DFT results

With HSE06, we obtain for Ga7P3AsSb3 [R3m] (on the lattice of In7P3AsSb3) a computed energy band gap of 0.00 eV.

Calculations on SrCa₂O₃ [P3̄m1] (at 3 GPa) with r2SCAN yield a static dielectric constant of 14.2.

With LDA, we obtain for ZrAl₂Ga [I4/mmm] a D(E) averaged from about 0.2 eV below to about 0.2 eV above EF of 0.301 states/eV per atom, a mean magnitude of the group velocity on the Fermi surface of 6.812 10⁵ m/s, a modulus of rigidity (Hill average) of 87.30 GPa, a Young's modulus (Voigt–Reuss–Hill average) of 208.7 GPa, a single-crystal elastic constant C11 of 204.0 GPa and a single-crystal elastic constant C12 of 111.1 GPa.

With LDA, we obtain for B2 NiAl [Pm3̄m] (+1.5% shear strain between [110] and [001]) (remark: without LO-TO splitting) a top zone-centre optical mode of 323 cm⁻¹.

Calculations on Rb₂AsPSe₆ [Imm2] with PET-OMat-S (machine-learned potential) yield a highest Γ-point phonon frequency of the simulation cell of 481.6 cm⁻¹.

With LDA, we obtain for MgBi₂O₆ [P3̄1m] a ΔEf of -1.38 eV/atom.

With MACE-MPA-0 (machine-learned potential), we obtain for Li2TlAsI6 [R-3] (-1% uniaxial strain along [0001]) a strain energy of 0.148 meV per atom and an applied uniaxial stress (σ > 0 for tension) of -0.119 GPa.

With PET-OMat-S (machine-learned potential), we obtain for InGa₃P₂Sb₂ [P3m1] (-1.5% biaxial strain in the (0001) plane) a lowest optical-branch frequency at the BZ center (negative for an imaginary mode) of 32.83 cm⁻¹.